Ti12AgIn3 in P4/mmm, #123, Si dopant on an In site (Si_In) (site 2 of 2), 1 in 6 by DFT (PBEsol) → near-Fermi-level density of states (DOS, window half-width ≈ 0.4 eV) 1.285 states/eV per atom
Pt5AgZn6 in Cmmm, #65 by vdW-DF2 → near-Fermi-level density of states (DOS, window half-width ≈ 0.4 eV) 0.234 states/eV per atom
Ta2Ru in Cmcm by HISS → near-Fermi-level density of states (DOS, window half-width ≈ 0.4 eV) 0.403 states/eV per atom
Sc5Bi4Te in I4/mmm, #139 by DFT (r2SCAN) → near-Fermi-level density of states (DOS, window half-width ≈ 0.4 eV) 0.337 states/eV per atom